{"formula": "the reaction CH3OH* → CH2OH* + H* on Mo(110) precovered with 8.9 Cl per nm²", "case": "1.12 nm² cell", "xc": "RPBE//rev-vdW-DF2", "remark": "the layer rearranges into a higher form than its reference, and a lower one may exist; it binds differently on the clean surface", "TS energy shift, covered minus clean surface, gas-referenced [eV]": 1.81}
{"formula": "dissociation of adsorbed CH3CH2I into adsorbed CH2CH2I and H on Ru(0001) with 1.3 preadsorbed ethylbenzene molecules per nm²", "case": "1.59 nm² cell, PhEt: ethylbenzene", "xc": "RPBE//rev-vdW-DF2", "remark": "a reactant or product has no intact minimum; the clean surface's cell may differ in width; the clean surface's value is doubtful; further bonds break past the saddle", "TS energy shift, covered minus clean surface, gas-referenced [eV]": 0.35}
{"formula": "the reaction RhF6* → RhF5* + F* on Rh(111) precovered with 6.0 NH per nm²", "case": "1.01 nm² cell", "xc": "optB88-vdW//rev-vdW-DF2", "remark": "the same calculation in rev-vdW-DF2 missed its lab check on clean surfaces' barriers; the layer rearranges into a higher form than its reference, and a lower one may exist; it binds differently on the clean surface", "TS energy shift, covered minus clean surface, gas-referenced [eV]": -0.33}
{"formula": "the reaction H2O2* → OOH* + H* on Ir(111) precovered with 1.9 hfac per nm²", "case": "1.61 nm² cell, hfac: hexafluoroacetylacetonate", "xc": "r2SCAN+rVV10//rev-vdW-DF2", "remark": "the same calculation in rev-vdW-DF2 missed its lab check on clean surfaces' barriers; the barrier may be far too high, as the path may not begin at the reactant's lowest pose; only an estimate, as no saddle converged; a reactant or product has no intact minimum; the clean surface's cell may differ in width; further bonds break past the saddle", "TS energy shift, covered minus clean surface, gas-referenced [eV]": -0.23}